When gaseous Y(OMe) (name: methoxoyttrium) is calculated with ωB97M-V//ωB97X-D3(BJ), the Y 5s share of the orbital emptied by vertical ionization is 88 %, the Y 4d share of the orbital emptied by vertical ionization is 6 %, the share of the orbital emptied by vertical ionization that lies outside the free atoms' occupied shells is 5 % and the root-mean-square radius of the orbital emptied by vertical ionization is 2.2 Å. When gaseous YCp2 (name: bis(cyclopentadienyl)yttrium) is calculated with ωB97M-V//ωB97X-D3(BJ), the Y 5s share of the orbital emptied by vertical ionization is 50 %, the Y 4d share of the orbital emptied by vertical ionization is 33 %, the C 2p share of the orbital emptied by vertical ionization is 5 %, the share of the orbital emptied by vertical ionization that lies outside the free atoms' occupied shells is 12 % and the root-mean-square radius of the orbital emptied by vertical ionization is 2.1 Å.